Task: estimate the revPBE result for B20 CoSi.
Answer: volume 11 Å³/atom

Task: estimate the PBE+D3(BJ) result for ordered W0.75Mo0.25Se2 (P-6m2) (-0.5% equibiaxial strain in (0001)).
Answer: mean electron effective mass 0.47 m_e

Q: What does PBE0@PBE give for MgCdZn2S4 (P3m1) (-3% uniaxial strain along [0001], other dimensions held)?
A: The theoretical smallest direct gap is 3.452 eV.

Task: estimate the r²SCAN result for InVCSn (P3m1) (at 1 GPa).
Answer: density of states within about 0.2 eV of the Fermi level 0.503 states/eV per atom, mean Fermi velocity 4.114 10⁵ m/s, spin polarisation near the Fermi level 34.29 % and largest spin moment on one atom 1.668 μB